Simulation summary

WC run on orthorhombic Ba6 Ca1 Sr2 Zn3 (space group Cmm2, orthorhombic) (remark: doubtful: it includes the strain energy of another functional's geometry) finished: energy of mixing from Ba2SrZn and Ba2CaZn in the P4mm structure = 1.374 meV/atom